DFT results

CaAg3Au (I4mm)
functional: r²SCAN
modulus of the gold nuclear quadrupole coupling e²Qq/h: 394 MHz
maximum gold nuclear quadrupole resonance (NQR) frequency: 197 MHz

tetragonal Rh2AuSi (P4/mmm), Au-197 Moessbauer spectrometry
functional: r²SCAN
quadrupole splitting (QS) at the Au site: 0.97 mm/s
gold electric field gradient (Vzz): 9.12 ×10²¹ V/m²
quadrupole asymmetry parameter for gold: 0.00

tetragonal MnCo2ZnC (P4/mmm)
functional: r²SCAN
bulk-to-shear modulus ratio: 2.14

monoclinic W2SeS3 (Pm), Se_W, at (0, 0, 0), Wyckoff 1a
functional: HSE
acceptor ionization energy (0/−): 0.77 eV
acceptor level (0/−) below Ec: 0.77 eV
double acceptor level (−/2−) above Ev: 1.34 eV
double acceptor level (−/2−) below Ec: 0.19 eV

rhombohedral Ca4Pt2Cu (R-3m)
functional: r²SCAN
platinum electric field gradient (Vzz): -1.31 ×10²¹ V/m²
quadrupole asymmetry parameter for platinum: 0.00

orthorhombic Au2(SeO3)2(SeO4) (Cmc21), V_O, Wyckoff 4a, (x, y, z) = (0, 0.29, 0.81), μi fixed by the compound's decomposition products
functional: r²SCAN+rVV10 with HSE06 band edges
remark: further charges may be stable
formation energy with the Fermi level at midgap: 0.42 eV

monoclinic HgPdP2O7 (C2/c), at a temperature of 300 K
functional: r²SCAN
upper cut-off frequency enclosing 90% of the integrated spectral thermal conductivity κ(ω) for 100 nm grains: 306 cm⁻¹

Mg2B (R-3m)
functional: r²SCAN
mean atoms-in-molecules (AIM) charge on Mg: 0.55 e